First-principles data

When Au<sub>2</sub>SiS<sub>3</sub> (No. 36) is calculated with r2SCAN, the harmonic mean of the directional hole effective masses is 0.691 m_e.
When Cs<sub>2</sub>PbSeSO<sub>8</sub> (No. 160) is calculated with mBJ, the harmonic mean of the directional hole effective masses is 3.304 m_e.
We ran SG4 on Li2Au2TiS4 (I-42m) and found that its harmonic mean of the directional hole effective masses is 0.576 m_e.
We ran r2SCAN on Ti<sub>2</sub>HgIBr<sub>3</sub> (No. 8) (remark: doubtful: the gap is so narrow that the bands may be inverted) and found that its harmonic mean of the directional hole effective masses is 1.756 m_e.
When Cs<sub>2</sub>LaBiTe<sub>4</sub> (No. 10) is calculated with r2SCAN, the harmonic mean of the directional hole effective masses is 0.623 m_e.
When Ba<sub>2</sub>SrSO<sub>6</sub> (No. 225) is calculated with r2SCAN (remark: doubtful), the harmonic mean of the directional hole effective masses is 2.200 m_e.
We ran LDA on NaGaGeSe<sub>4</sub> (No. 82) and found that its harmonic mean of the directional hole effective masses is 0.804 m_e.
When BaRaZrSnO<sub>6</sub> (No. 216) is calculated with LAK (remark: doubtful), the harmonic mean of the directional hole effective masses is 1.321 m_e.
We ran LDA on CuCdGaS<sub>3</sub> (No. 8) (remark: doubtful) and found that its harmonic mean of the directional hole effective masses is 0.286 m_e.
When BeAg2IBr3 (Cm) is calculated with rSCAN (remark: doubtful), the harmonic mean of the directional hole effective masses is 1.313 m_e.
When Al<sub>4</sub>BAs<sub>5</sub> (No. 160) is calculated with r2SCAN, the harmonic mean of the directional hole effective masses is 0.214 m_e.
When NaBa<sub>2</sub>TaO<sub>5</sub> (No. 71) is calculated with r2SCAN+D3(BJ)-ATM (remark: doubtful), the harmonic mean of the directional hole effective masses is 5.002 m_e.